DFT results

Task: estimate the r2SCAN+U result for tetragonal Pb2MnF6 (space group I4/mmm, tetragonal).
Answer: theoretical density 7.49 g/cc and E_hull (compound itself excluded from the hull) 44 meV/atom
Experimentally, Pb2MnF6 (tetragonal, P42/nbc) has a density of 7.19 g/cm³ (powder, X-ray density).